N at the Σ5 (310)[001] symmetric tilt grain boundary in fcc Ir, 1.07 solute atoms per nm² by RPBE (remark: the same calculation in r2SCAN missed its lab check) → solute segregation energy from its most stable site in bulk Ir to the most favourable segregation site (negative for exothermic segregation) -1.42 eV